gaseous Lu(OH), name: hydroxolutetium by ωB97M-V//ωB97X-D3(BJ) -> Lu(6s) character of the hole left by vertical ionisation 89 %, fraction of the orbital vacated by vertical ionization not spanned by the occupied free-atom shells 6 %, RMS radius of the orbital vacated by vertical ionization 2.1 Å